First-principles data

Crystal & Case & Method & Remark & Ionization energy (IE) from the bulk VBM to the mean vacuum level of the two faces [eV] \\
\hline
substrate-free HfO$_2$ film 6 cation layers thick, cut parallel to the (001) plane of the non-polar Pbcn crystal & indexed on a 4.9 × 5.7 × 5.2 Å cell, bare & HSE06 on r2SCAN+rVV10 geometries & this method missed its lab check; the k-mesh can miss a band edge & 8.41 \\